{"compound": "SrCa3Rh", "space_group": "R-3m", "system": "Zr substituting for Ca, 1 in 21", "method": "rev-vdW-DF2", "remark": "doubtful: it includes the strain energy of another functional's geometry", "ΔE_sub [eV]": 0.16}
{"compound": "LaYIrZn", "space_group": "F-43m", "system": "Ba substituting for La, 1 in 8", "method": "PET-OMat-S (machine-learned potential)", "ΔE_sub [eV]": 1.42}
{"compound": "Hg3PbTe4", "space_group": "#215", "system": "Bi-on-Pb substitution, substituted fraction x = 1/4", "method": "AM05", "remark": "doubtful: it includes the strain energy of another functional's geometry", "ΔE_sub [eV]": 0.37}
{"compound": "MgSiO3 post-perovskite", "system": "Nb-on-Mg substitution, substituted fraction x = 1/12", "method": "DFT (r2SCAN)", "ΔE_sub [eV]": 5.49}
{"compound": "La3PdCu3", "space_group": "C2", "system": "Ba substituting for La (12-fold site), 1 in 15", "method": "hybrid DFT (HSE06)", "ΔE_sub [eV]": 0.81}
{"compound": "Nb3Sc2Ge3", "space_group": "#38", "system": "Sb-on-Ge substitution (site 2 of 4), substituted fraction x = 1/12", "method": "DFT (r2SCAN)", "ΔE_sub [eV]": 0.47}
{"compound": "Ni8Sc3Mg", "space_group": "#8", "system": "Cu-on-Ni substitution (site 1 of 4), substituted fraction x = 1/24", "method": "SevenNet-0 (machine-learned potential)", "ΔE_sub [eV]": 0.24}
{"compound": "AgHg2BS4", "space_group": "Pmn21", "system": "Cl substituting for S (site 3 of 3), 1 in 16", "method": "PET-OMAD-S+D3(BJ) (machine-learned potential)", "ΔE_sub [eV]": 0.07}
{"compound": "Ga3Au4Sb3", "space_group": "#156", "system": "Ag-on-Au substitution (site 3 of 4), substituted fraction x = 1/12", "method": "AM05", "remark": "doubtful: it includes the strain energy of another functional's geometry", "ΔE_sub [eV]": 0.59}
{"compound": "SnIn8Ca2", "space_group": "#65", "system": "Pb-on-In substitution (site 3 of 3), substituted fraction x = 1/24", "method": "DFT (r2SCAN)", "ΔE_sub [eV]": 0.11}
{"compound": "D019 SnTi3", "space_group": "#194", "system": "Cd-on-Sn substitution, substituted fraction x = 1/6", "method": "DFT (r2SCAN)", "ΔE_sub [eV]": 1.31}
{"compound": "fluorite CaF2", "system": "Zr-on-Ca substitution, substituted fraction x = 1/8", "method": "r2SCAN+rVV10", "ΔE_sub [eV]": 4.07}